Calculated properties

formula  space group  theory  result
AlReO2F4  P4/mmm  r2SCAN+rVV10, for its lowest face  γ_s 1.00 J/m^2; WF 6.30 eV
SmThN2Br  P3m1  r2SCAN, for its lowest face  γ_s 0.49 J/m^2